A gold atom occupying a platinum lattice site in Pt4Cu3Al (C2/m) (substituted fraction x = 1/16) was studied in DFT-r2SCAN, where its near-Fermi-level density of states (DOS, window half-width ≈ 0.4 eV) equals 0.381 states/eV per atom. Within DFT-HSE06, a fluorine atom occupying an oxygen lattice site in La6Sn2NO (Fm-3m) (substituted fraction x = 1/4) is found to have a near-Fermi-level density of states (DOS, window half-width ≈ 0.4 eV) of 0.638 states/eV per atom. A neutral Mo-on-Ni antisite in MoFeRhNi (I-4m2) (36-atom cell) was studied in SOGGA11, where its near-Fermi-level density of states (DOS, window half-width ≈ 0.4 eV) equals 0.995 states/eV per atom, its spin polarisation of the electronic states near the Fermi level equals -12.67 %, its M_tot per cell equals 18.9 μB and its largest local magnetic moment (spin contribution) equals 2.104 μB. A manganese atom occupying a tin lattice site in romarchite (stannous oxide) (substituted fraction x = 1/16) was studied in r2SCAN+rVV10, where its near-Fermi-level density of states (DOS, window half-width ≈ 0.4 eV) equals 0.025 states/eV per atom, its spin polarisation of the electronic states near the Fermi level equals 0.48 %, its M_tot per cell equals 5 μB and its largest local magnetic moment (spin contribution) equals 4.221 μB.